A surface O atom (bonded to H and In, and to In of the adsorbate; 0.8 Å above the adsorbate-free surface's top heavy atom) beside the adsorbed product of the step O-InMe2* + H2O → O-InMe(OH)* + CH4 (earlier: InMe3 binds at O-H and loses Me as CH4) on bixbyite (Ia-3) In2O3 with a hydroxylated (111) face carrying bridging OH at an areal density of 3.4 nm⁻² (adsorbed at a surface density of 0.56 × 10¹⁴ per cm²) was studied in r²SCAN on r²SCAN+rVV10 geometries (remark: the product may have lower forms), where its atoms-in-molecules (AIM) charge on O in the ground state equals -1.27 e and its atoms-in-molecules (AIM) charge on O with the core vacancy present and its charge counted equals -0.80 e.

Within r2SCAN, Y_Hf–F_i in monoclinic HfO2 (P21/c) (charge -2, atom: O with 2 Hf at 2.00 to 2.08 Å, 1 Y at 2.25 Å, 1 F at 2.32 Å and 1 O at 2.42 Å, 2.2 Å from the defect) is found to have a QTAIM atomic charge of O in the ground state of -1.29 e and a defect-induced change in the Bader charge on oxygen of 0.00 e.

A surface O atom (bonded to 3 La, and to Ta of the adsorbate; 0.2 Å below the adsorbate-free surface's top heavy atom) beside the adsorbed product of the step O-H* + O-Ta(NMe2)4* → (O)2Ta(NMe2)3* + HNMe2 (earlier: Ta(NMe2)5 binds at O-H and loses NMe2 as HNMe2) on hydroxylated hexagonal La2O3(0001), with 10.0 OH per nm² (coverage 0.83 per nm²) was studied in r²SCAN on r²SCAN+rVV10 geometries (remark: one of several forms of this termination; the surface is metastable, as it has a lower form; the product may have lower forms), where its atoms-in-molecules (AIM) charge on O in the ground state equals -1.26 e.

Within r²SCAN on r²SCAN+rVV10 geometries, a surface O atom (bonded to H and Zr, and to In of the adsorbate; accepting an H bond from O; 0.3 Å below the adsorbate-free surface's top heavy atom) beside the adsorbed product of the step O-H* + InMe3 → O-InMe2* + CH4 on hydroxylated monoclinic (-111) ZrO2 with surface densities of 2.3 × 10¹⁴ cm⁻² terminal OH, 2.3 × 10¹⁴ cm⁻² bridging OH and 2.3 × 10¹⁴ cm⁻² H2O (adsorbed at a surface density of 0.75 × 10¹⁴ per cm²) (remark: the product may have lower forms) is found to have an atoms-in-molecules (AIM) charge on O in the ground state of -1.31 e and an atoms-in-molecules (AIM) charge on O with the core vacancy present and its charge counted of -0.85 e.